{"compound": "Si(100)-(2×1), with one Cl on each dimer atom", "system": "surface Si atom (bonded to 3 Si, and to C of the adsorbate; 1.9 Å below the adsorbate-free surface's top heavy atom) beside reacted HfCp2Me2 (split into C11H13ClHf (with Cl from the slab, with no bond to the surface) and CH3 (on Si)), coverage 0.85 per nm²", "method": "r2SCAN on r2SCAN+rVV10 geometries", "remark": "other products may be lower", "ground-state Bader charge of Si [e]": 0.92, "Si Bader charge (core-hole state, incl. hole charge) [e]": -0.63}
{"compound": "cubic cobalt monosilicide", "space_group": "No. 198", "system": "freestanding [100]-oriented nanowire, 1.21 nm in diameter,, 48-atom Co₂₄Si₂₄ repeat unit", "method": "r2SCAN", "N_broken/N_bulk for bonds no longer than 2.75 Å in the ideal cut [%]": 20, "ratio of undercoordinated to total atoms N_uc/N_tot for the ideal bulk truncation [%]": 58}
{"compound": "non-crystalline SiO₂ with 4.1 surface OH groups per square nanometer", "system": "reaction O-H* + HfCl4 → O-HfCl3* + HCl at a full inhibitor layer of tris(dimethylamino)(methyl)silane (bound by SiMe(NMe2)3 + H* → SiC5H15N2* + C2H7N; 1.4 per nm²), less one molecule per cell,, 1.45 nm² surface unit cell, gas-phase pressure of 10 Pa", "method": "transition-state theory on r2SCAN+rVV10", "remark": "not checked against measurements; one patch of a glass that a learned potential made; the slab has a lower form; with estimated vibrations", "Arrhenius activation energy for reaction from the adsorbed state (250 °C) [eV]": 0.59, "log10 of the pre-exponential factor for the reaction from the adsorbed state in s⁻¹ at 250 °C": 13.1, "common logarithm of the forward reaction rate coefficient (per second, from the adsorbed state) at 250 °C": 7.4, "log10 of the back-reaction rate constant in s⁻¹ at 250 °C": 9.9, "E_a for desorption of the gaseous product (Arrhenius, 250 °C) [eV]": 0.44, "log10 of the prefactor of desorption of the gaseous product in s⁻¹ at 250 °C": 15.6}
{"compound": "a-InGaZnO₄ (cooling rate 270 K/ps)", "system": "Zn atom (neighbours O at 1.94, 2.01 and 2.13 Å; H at 1.66 Å; nearest metal In at 3.02 Å; 1.48 Å from the defect) at an O vacancy holding one H (charge -1; as H on metal; the missing O was bonded to 1 In, 1 Ga and 1 Zn; nearest metals Zn at 1.5 Å, Ga at 2.0 Å, In at 2.8 Å, In at 3.2 Å and Ga at 3.3 Å)", "method": "r2SCAN ΔSCF", "remark": "not checked against measurements; a learned potential made the glass; it may ionize in a larger cell; metals trap two of the electrons, and in HSE06 such forms are almost never as stable as charge +1; without the cell's charged background, about 0.2 eV higher per unit of positive charge", "ΔBE(Zn 2p) relative to the Zn mean in the defect-free film [eV]": 0.16}
{"compound": "scission of surface-bound COOH into surface-bound CO and OH on the Al/Rh termination of RhAl(110)", "method": "r2SCAN+rVV10//rev-vdW-DF2", "remark": "not checked against measurements", "surface reaction energy ΔE, each adsorbate in its own cell [eV]": -0.94}
{"compound": "the reaction SiCl2F* → SiCl2* + F* on Si-terminated hexagonal MoSi2(10-11)", "method": "optB88-vdW//rev-vdW-DF2", "remark": "the same calculation in rev-vdW-DF2 missed its lab check", "activation barrier relative to the adsorbed reactant [eV]": 0.08}
{"compound": "clean Au(111)", "system": "reaction SiMe3(NMe2) → SiMe3* + NMe2* (dissociative adsorption), 1.16 nm² surface cell", "method": "RPBE//r2SCAN+rVV10", "remark": "not checked against measurements; a structure isn't fully relaxed", "energy of the product relative to the separated reactants [eV]": 2.29}
{"compound": "the gas-phase insertion SiCl4 + SiF2 → SiCl3SiClF2", "method": "PBE0-D3(BJ)//ωB97X-D3(BJ)", "enthalpy of reaction at 298 K [kJ/mol]": -148.9}
{"compound": "Ru5 cluster adsorbed on monolayer WS₂", "system": "no chemical reaction with the support", "method": "rev-vdW-DF2", "remark": "the same calculation in r2SCAN+rVV10 missed its lab check; the flat form isn't level", "energy of the heaped or upright form less the flat-lying form [eV]": -1.69}
{"compound": "Os2Al3", "space_group": "I4/mmm", "system": "Os-Al divacancy", "method": "r2SCAN", "remark": "not checked against measurements; a lower path may exist; uses lower magnetic states in which it wasn't relaxed; an unusually small prefactor, for which the harmonic approximation is untested", "harmonic TST attempt frequency (Vineyard) for basal-plane hops [THz]": 0.055}
{"compound": "a 3-atom Cu cluster on bare RuO2(110)", "system": "unreacted with the surface", "method": "RPBE", "remark": "the same calculation in r2SCAN+rVV10 missed its lab check; the slab's magnetism may be an artefact", "energy of the heaped or upright form less the flat-lying form [eV]": -0.16}
{"compound": "cubic wolfram", "space_group": "No. 229", "system": "Ga_W at the (112) CTB", "method": "r2SCAN", "remark": "not checked against measurements", "segregation energy at the site closest to the fault plane (negative = bound) [eV]": 0.040, "ΔE_seg (most favorable site near the fault, negative = segregation favored) [eV]": -0.350}
{"compound": "hexagonal ZnO (P63mc) with Zr substituting for 2.78% of the Zn atoms (1.2×10²¹ cm⁻³)", "system": "periodic dopants in charge state q = 0, undoped lattice parameters from r2SCAN, w/o SOC", "method": "TASK on r2SCAN geometries", "remark": "the same calculation in HSE06 missed its lab check", "free-carrier optical mass for light polarised along c (rigid-band host, equal electron concentration) [m_e]": 0.528, "m_opt,⊥c (undoped host, RBA, matched electron concentration) [m_e]": 0.550}
{"compound": "Co/Si-terminated CoSi₂(110) with adsorbed SiH₃SiH₂", "method": "RPBE//rev-vdW-DF2", "remark": "the same calculation in rev-vdW-DF2 missed its lab check; a bond is so stretched that an adsorbate may be little more than its pieces", "ΔE_form (ref. SiH₄(g) and H₂(g)) [eV]": -0.90}
{"compound": "gas-phase PF₃⁺ formation via e⁻ + Mo(CO)(PF₃) → Mo(CO) + PF₃⁺ + 2e⁻", "method": "PBE0-D3(BJ)//ωB97X-D3(BJ)", "remark": "not checked against measurements; a ground state's spin is unsure", "thermodynamic threshold energy at 0 K [eV]": 12.74}
{"compound": "amorphous WO₃ surface bearing 4.1 OH groups per square nanometer, a model of the native oxide on W metal", "system": "MoCl5 adsorbed on a full inhibitor layer of (dimethylamino)trimethylsilane (bound by SiMe3(NMe2) + H* → SiC3H9* + C2H7N; 2.7 per nm²), less one molecule per cell,, 1.46 nm² surface unit cell, gas-phase pressure of 10 Pa", "method": "transition-state theory on rev-vdW-DF2//r2SCAN+rVV10", "remark": "not checked against measurements; one patch of a glass that a learned potential made; with estimated vibrations", "log₁₀ of the equilibrium fractional surface coverage of the undissociated molecule at 400 °C, reactions excluded": -8.6}
{"compound": "clean Ru(0001)", "system": "ordered monolayer of the phosphonic acid C11H26NO3P (R-PO(OH)2 → RPO3H* + ½ H2, R = 11-aminoundecyl), 3.17 molecules per square nanometre, with 1 in the computational cell", "method": "rev-vdW-DF2", "remark": "this kind of calculation missed its lab check; such changes were mostly too negative", "work function shift ΔΦ on coating [eV]": -2.63}
{"compound": "SrF2(111)", "system": "reaction SrH* + F* + SiH4(g) → SrH2* + SiH3F(g) at a top Sr atom (originally bonded to 7 F), 1.29 nm² cell", "method": "ωB97M-V//r2SCAN+rVV10", "remark": "not checked against measurements", "ΔE of ligand uptake [eV]": 1.30}
{"compound": "amorphous InGaZnO_x (In/Ga/Zn molar ratio 2/2/1)", "system": "In atom (bonded to 6 O; 3.94 Å from the defect) at interstitial H (charge -1; as H on metal; nearest metals Zn at 1.9 Å, In at 1.9 Å, In at 2.1 Å, In at 3.2 Å and In at 3.3 Å)", "method": "r2SCAN", "remark": "not checked against measurements; a learned potential made the glass; usually not the lowest form at this charge; without the cell's charged background, about 0.2 eV higher per unit of positive charge; with the core hole its sign may differ", "In 1s binding energy shift in the initial-state approximation, relative to the In mean in the pristine film [eV]": -0.09, "In 1s binding energy shift without final-state effects, relative to the same atom in the absence of the defect [eV]": -0.11}
{"compound": "gas-phase reaction Si2H6 + NH3 → SiH2(SiH3)(NH2) + H2", "method": "ωB97M-V//PBE0-D3(BJ)", "remark": "not checked against measurements; the barrier from the reactants' complex may be much higher", "ΔH^‡ at 298 K for one step, referenced to isolated reactants [kJ/mol]": 160.5, "Gibbs free energy of activation at 298 K and 1 bar (one step, relative to separated reactants) [kJ/mol]": 201, "Gibbs free energy of activation at 500 K and 1 bar (one step, relative to separated reactants) [kJ/mol]": 228, "Gibbs free energy of activation at 700 K and 1 bar (one step, relative to separated reactants) [kJ/mol]": 255}
{"compound": "clean Mo(110)", "system": "reaction SiH4 → SiH3* + H* (dissociative adsorption), 1.12 nm² surface cell", "method": "rev-vdW-DF2//r2SCAN+rVV10", "remark": "r2SCAN+rVV10 missed its lab check on barriers", "activation barrier from the adsorbed state [eV]": 0.00, "TS energy vs. separated reactants [eV]": -2.44, "reverse reaction barrier [eV]": 0.35}
{"compound": "bare TiN(100) surface", "system": "reaction RuO4 → RuO3* + O* at a full inhibitor layer of benzenethiol (bound by PhSH → C6H5S* + ½ H2; 2.8 per nm²), less one molecule per cell,, 1.78 nm² surface unit cell, gas-phase pressure of 10 Pa", "method": "transition-state theory on optB88-vdW//r2SCAN+rVV10", "remark": "not checked against measurements; from a constrained structure, not a true saddle; other bonds change too; the inhibitors move aside, over an unknown barrier; with estimated vibrations", "lg(r_net / s⁻¹) per site, competing pathways excluded, T = 150 °C": 4.3, "lg(r_net / s⁻¹) per site, competing pathways excluded, T = 250 °C": 4.3, "lg(r_net / s⁻¹) per site, competing pathways excluded, T = 350 °C": 4.2}
{"compound": "orthorhombic zirconium(IV) oxide", "space_group": "No. 29", "system": "Cd atom occupying a Zr lattice site", "method": "r2SCAN with HSE06 band edges", "remark": "a charge may not be stable", "zero-phonon line (ZPL) for electron capture at q = -1 [eV]": 4.39, "E_rel (e⁻ capture at q = -1) [eV]": 0.57, "mean phonon energy E_ph for capture of an electron by the -1 charge state [meV]": 61, "Huang–Rhys factor S (lower bound, electron capture, q = -1)": 9.3, "classical CC-diagram barrier to nonradiative electron trapping by a defect of charge -1 [eV]": 6.43, "FWHM at 300 K of the luminescence from electron capture by a centre of charge -1 [eV]": 0.48}
{"compound": "2×1-reconstructed clean Si(001)", "system": "reaction Al (adatom) + Si (top layer) → Al (top layer) + Si (adatom) (incorporation of an adatom), 2.36 nm² surface cell", "method": "r2SCAN+rVV10", "remark": "not checked against measurements", "incorporation energy ΔE (exothermic negative) [eV]": -0.10}